DFT results

Within rev-vdW-DF2//r2SCAN+rVV10, the removal of one surface atom as SiCl(g) on mixed H/Cl-terminated Si(111), made from the one-H-per-top-Si-atom surface by replacing 7.8 H per nm² with Cl (surface area of 1.15 nm² per cell) (remark: not checked against measurements; an upper bound) is found to have a lowest removal energy found among the sites, with any ligands supplied by the surface of 5.66 eV.